First-principles data

amorphous InGaZnO4, In atom (bonded to 4 O and 1 H; to 5 O without the defect; 1.83 Å from the defect) at an O vacancy holding one H (charge +1; as H on metal; the missing O was bonded to 3 In and 1 Zn; nearest metals Zn at 1.9 Å, In at 2.0 Å, In at 2.4 Å, In at 2.4 Å and Ga at 3.5 Å) by r2SCAN meta-GGA (remark: such values missed their lab check, which had only other elements; a learned potential made the glass) => ¹¹⁵In quadrupolar coupling constant C_Q 88 MHz, EFG asymmetry parameter η 0.68